Calculated properties

We ran r²SCAN + spin-orbit coupling on p-type conduction in PrAuSn (space group P63mc, hexagonal) (remark: The undoped crystal's own electrons and holes change the coefficient by 10 μV/K or more up to 10²⁰ per cm³ at 300 K, up to 10²⁰ at 600 K and up to 10²⁰ at 900 K, and the second set's often at heavier doping and lower temperature too. Those values, of which some even have their sign reversed, hang on the overlap, and on giving electrons and holes the same relaxation time. r2SCAN can close a real gap. In the DFT code and without spin-orbit coupling, HSE06 gives these bands no gap) and found that its thermopower at 300 K for a doping level of 1e+18 cm⁻³ is -19 μV/K, its thermopower at 300 K for a doping level of 1e+19 cm⁻³ is -18 μV/K, its thermopower at 300 K for a doping level of 1e+20 cm⁻³ is -9 μV/K and its thermopower at 300 K for a doping level of 1e+21 cm⁻³ is 13 μV/K.

When p-type conduction in YTaO4 (space group P21/c, monoclinic) is calculated with r²SCAN + spin-orbit coupling, the thermopower at 300 K for a doping level of 1e+18 cm⁻³ is 653 μV/K, the thermopower at 300 K for a doping level of 1e+19 cm⁻³ is 455 μV/K, the thermopower at 300 K for a doping level of 1e+20 cm⁻³ is 261 μV/K and the thermopower at 300 K for a doping level of 1e+21 cm⁻³ is 93 μV/K.

When CB electrons in AlSiP3 (space group Pnma, orthorhombic) is calculated with HSE06 + spin-orbit coupling, the thermopower at 300 K for a doping level of 1e+18 cm⁻³ is -401 μV/K, the thermopower at 300 K for a doping level of 1e+19 cm⁻³ is -211 μV/K and the thermopower at 300 K for a doping level of 1e+20 cm⁻³ is -69 μV/K.

We ran r²SCAN + spin-orbit coupling on p-type conduction in LaZr3F15 (space group R3m, rhombohedral) (remark: The holes are so heavy that they may hop rather than move in bands, which the calculation assumes) and found that its thermopower at 300 K for a doping level of 1e+18 cm⁻³ is 758 μV/K, its thermopower at 300 K for a doping level of 1e+19 cm⁻³ is 559 μV/K, its thermopower at 300 K for a doping level of 1e+20 cm⁻³ is 360 μV/K and its thermopower at 300 K for a doping level of 1e+21 cm⁻³ is 159 μV/K.

When p-type conduction in hexagonal LaBr3 is calculated with r²SCAN + spin-orbit coupling, the thermopower at 300 K for a doping level of 1e+18 cm⁻³ is 601 μV/K, the thermopower at 300 K for a doping level of 1e+19 cm⁻³ is 405 μV/K, the thermopower at 300 K for a doping level of 1e+20 cm⁻³ is 223 μV/K and the thermopower at 300 K for a doping level of 1e+21 cm⁻³ is 81 μV/K.

When p-type conduction in Ba4YSbO8 (space group Cmmm, orthorhombic) is calculated with HSE06 + spin-orbit coupling (remark: The holes are so heavy that they may hop rather than move in bands, which the calculation assumes), the thermopower at 300 K for a doping level of 1e+18 cm⁻³ is 693 μV/K, the thermopower at 300 K for a doping level of 1e+19 cm⁻³ is 495 μV/K, the thermopower at 300 K for a doping level of 1e+20 cm⁻³ is 300 μV/K and the thermopower at 300 K for a doping level of 1e+21 cm⁻³ is 120 μV/K.

We ran r²SCAN + spin-orbit coupling on electrons in Sr3SnSe4 (space group Pmm2) (remark: The undoped crystal's own electrons and holes change the coefficient by 10 μV/K or more up to 10¹⁸ per cm³ at 900 K, and the second set's often at heavier doping and lower temperature too. Those values hang on the gap, and on giving electrons and holes the same relaxation time. r2SCAN usually makes a gap too narrow. HSE06 gives these bands a gap of 0.98 eV) and found that its thermopower at 300 K for a doping level of 1e+18 cm⁻³ is -386 μV/K, its thermopower at 300 K for a doping level of 1e+19 cm⁻³ is -192 μV/K and its thermopower at 300 K for a doping level of 1e+20 cm⁻³ is -43 μV/K.

When holes in Be2(BO3)(OH)·H2O (space group P1) is calculated with HSE06 + spin-orbit coupling, the thermopower at 300 K for a doping level of 1e+18 cm⁻³ is 740 μV/K, the thermopower at 300 K for a doping level of 1e+19 cm⁻³ is 542 μV/K, the thermopower at 300 K for a doping level of 1e+20 cm⁻³ is 348 μV/K and the thermopower at 300 K for a doping level of 1e+21 cm⁻³ is 179 μV/K.

We ran r²SCAN + spin-orbit coupling on p-type conduction in Sr6Si2NF (space group Fm-3m, cubic) (remark: The undoped crystal's own electrons and holes change the coefficient by 10 μV/K or more up to 10¹⁹ per cm³ at 600 K and up to 10¹⁹ at 900 K, and the second set's often at heavier doping and lower temperature too. Those values hang on the gap, and on giving electrons and holes the same relaxation time. r2SCAN usually makes a gap too narrow. HSE06 gives these bands a gap of 0.38 eV) and found that its thermopower at 300 K for a doping level of 1e+18 cm⁻³ is 351 μV/K, its thermopower at 300 K for a doping level of 1e+19 cm⁻³ is 178 μV/K, its thermopower at 300 K for a doping level of 1e+20 cm⁻³ is 59 μV/K and its thermopower at 300 K for a doping level of 1e+21 cm⁻³ is 19 μV/K.

When p-type conduction in Pb7SnTe8 (space group Fm-3m, cubic) is calculated with r²SCAN + spin-orbit coupling (remark: The undoped crystal's own electrons and holes change the coefficient by 10 μV/K or more up to 10¹⁹ per cm³ at 300 K, up to 10¹⁹ at 600 K and up to 10²⁰ at 900 K, and the second set's often at heavier doping and lower temperature too. Those values, of which some even have their sign reversed, hang on the overlap, and on giving electrons and holes the same relaxation time. r2SCAN can close a real gap. HSE06 gives these bands no gap), the thermopower at 300 K for a doping level of 1e+18 cm⁻³ is -19 μV/K, the thermopower at 300 K for a doping level of 1e+19 cm⁻³ is 76 μV/K, the thermopower at 300 K for a doping level of 1e+20 cm⁻³ is 141 μV/K and the thermopower at 300 K for a doping level of 1e+21 cm⁻³ is 41 μV/K.

We ran r²SCAN + spin-orbit coupling on CB electrons in CuHg2InS4 (space group Pmn21, orthorhombic) (remark: The undoped crystal's own electrons and holes change the coefficient by 10 μV/K or more up to 10¹⁸ per cm³ at 300 K, up to 10¹⁹ at 600 K and up to 10¹⁹ at 900 K, and the second set's often at heavier doping and lower temperature too. Those values hang on the gap, and on giving electrons and holes the same relaxation time. r2SCAN usually makes a gap too narrow. HSE06 gives these bands a gap of 0.73 eV) and found that its thermopower at 300 K for a doping level of 1e+18 cm⁻³ is -84 μV/K and its thermopower at 300 K for a doping level of 1e+19 cm⁻³ is -50 μV/K.

When CB electrons in PdGeSeS2 (space group C2/m, monoclinic) is calculated with r²SCAN + spin-orbit coupling, the thermopower at 300 K for a doping level of 1e+18 cm⁻³ is -479 μV/K, the thermopower at 300 K for a doping level of 1e+19 cm⁻³ is -285 μV/K, the thermopower at 300 K for a doping level of 1e+20 cm⁻³ is -123 μV/K and the thermopower at 300 K for a doping level of 1e+21 cm⁻³ is -49 μV/K.

We ran HSE06 + spin-orbit coupling on holes in BaLa2Ti3O10 (space group Cmcm) and found that its thermopower at 300 K for a doping level of 1e+18 cm⁻³ is 688 μV/K, its thermopower at 300 K for a doping level of 1e+19 cm⁻³ is 490 μV/K, its thermopower at 300 K for a doping level of 1e+20 cm⁻³ is 295 μV/K and its thermopower at 300 K for a doping level of 1e+21 cm⁻³ is 126 μV/K.

When holes in Cd4ZnS5 (space group R3m) is calculated with r²SCAN + spin-orbit coupling, the thermopower at 300 K for a doping level of 1e+18 cm⁻³ is 551 μV/K, the thermopower at 300 K for a doping level of 1e+19 cm⁻³ is 355 μV/K, the thermopower at 300 K for a doping level of 1e+20 cm⁻³ is 174 μV/K and the thermopower at 300 K for a doping level of 1e+21 cm⁻³ is 69 μV/K.

We ran HSE06 on p-type conduction in TmCuSn (space group P63/mmc, hexagonal) and found that its thermopower at 300 K for a doping level of 1e+18 cm⁻³ is -2 μV/K, its thermopower at 300 K for a doping level of 1e+19 cm⁻³ is -2 μV/K, its thermopower at 300 K for a doping level of 1e+20 cm⁻³ is -2 μV/K and its thermopower at 300 K for a doping level of 1e+21 cm⁻³ is -3 μV/K.

We ran r²SCAN + spin-orbit coupling on CB electrons in CaGe2O5 (space group P-1, triclinic) and found that its thermopower at 300 K for a doping level of 1e+18 cm⁻³ is -362 μV/K, its thermopower at 300 K for a doping level of 1e+19 cm⁻³ is -176 μV/K and its thermopower at 300 K for a doping level of 1e+20 cm⁻³ is -51 μV/K.

We ran r²SCAN + spin-orbit coupling on electrons in γ-Ca2SiO4 (space group Pnma) and found that its thermopower at 300 K for a doping level of 1e+18 cm⁻³ is -425 μV/K, its thermopower at 300 K for a doping level of 1e+19 cm⁻³ is -232 μV/K and its thermopower at 300 K for a doping level of 1e+20 cm⁻³ is -78 μV/K.

We ran r²SCAN + spin-orbit coupling on p-type conduction in YSc3S6 (space group P21/m, monoclinic) (remark: The undoped crystal's own electrons and holes change the coefficient by 10 μV/K or more up to 10¹⁸ per cm³ at 900 K, and the second set's often at heavier doping and lower temperature too. Those values hang on the gap, and on giving electrons and holes the same relaxation time. r2SCAN usually makes a gap too narrow. HSE06 gives these bands a gap of 1.55 eV) and found that its thermopower at 300 K for a doping level of 1e+18 cm⁻³ is 473 μV/K, its thermopower at 300 K for a doping level of 1e+19 cm⁻³ is 278 μV/K, its thermopower at 300 K for a doping level of 1e+20 cm⁻³ is 106 μV/K and its thermopower at 300 K for a doping level of 1e+21 cm⁻³ is 9 μV/K.

When CB electrons in BaLa2ZnS5 (space group I4/mcm, tetragonal) is calculated with HSE06 + spin-orbit coupling, the thermopower at 300 K for a doping level of 1e+18 cm⁻³ is -408 μV/K, the thermopower at 300 K for a doping level of 1e+19 cm⁻³ is -217 μV/K, the thermopower at 300 K for a doping level of 1e+20 cm⁻³ is -76 μV/K and the thermopower at 300 K for a doping level of 1e+21 cm⁻³ is -21 μV/K.

When holes in Ga7Te10 (space group R32) is calculated with HSE06, the thermopower at 300 K for a doping level of 1e+18 cm⁻³ is 630 μV/K, the thermopower at 300 K for a doping level of 1e+19 cm⁻³ is 431 μV/K, the thermopower at 300 K for a doping level of 1e+20 cm⁻³ is 231 μV/K and the thermopower at 300 K for a doping level of 1e+21 cm⁻³ is 5 μV/K.

When p-type conduction in cinnabar-type HgSe is calculated with r²SCAN + spin-orbit coupling (remark: The undoped crystal's own electrons and holes change the coefficient by 10 μV/K or more up to 10¹⁸ per cm³ at 900 K, and the second set's often at heavier doping and lower temperature too. Those values hang on the gap, and on giving electrons and holes the same relaxation time. r2SCAN usually makes a gap too narrow. HSE06 gives these bands a gap of 1.40 eV), the thermopower at 300 K for a doping level of 1e+18 cm⁻³ is 627 μV/K, the thermopower at 300 K for a doping level of 1e+19 cm⁻³ is 429 μV/K, the thermopower at 300 K for a doping level of 1e+20 cm⁻³ is 233 μV/K and the thermopower at 300 K for a doping level of 1e+21 cm⁻³ is 71 μV/K.

When p-type conduction in BeCdSn2P4 (space group I-4, tetragonal) is calculated with r²SCAN + spin-orbit coupling, the thermopower at 300 K for a doping level of 1e+18 cm⁻³ is 466 μV/K, the thermopower at 300 K for a doping level of 1e+19 cm⁻³ is 277 μV/K, the thermopower at 300 K for a doping level of 1e+20 cm⁻³ is 121 μV/K and the thermopower at 300 K for a doping level of 1e+21 cm⁻³ is 49 μV/K.

When CB electrons in Cs2SiSe4 (space group C2/m, monoclinic) is calculated with HSE06 + spin-orbit coupling, the thermopower at 300 K for a doping level of 1e+18 cm⁻³ is -586 μV/K, the thermopower at 300 K for a doping level of 1e+19 cm⁻³ is -388 μV/K, the thermopower at 300 K for a doping level of 1e+20 cm⁻³ is -194 μV/K and the thermopower at 300 K for a doping level of 1e+21 cm⁻³ is -37 μV/K.

When holes in BiTeO4 (space group C2) is calculated with r²SCAN + spin-orbit coupling, the thermopower at 300 K for a doping level of 1e+18 cm⁻³ is 653 μV/K, the thermopower at 300 K for a doping level of 1e+19 cm⁻³ is 455 μV/K, the thermopower at 300 K for a doping level of 1e+20 cm⁻³ is 260 μV/K and the thermopower at 300 K for a doping level of 1e+21 cm⁻³ is 86 μV/K.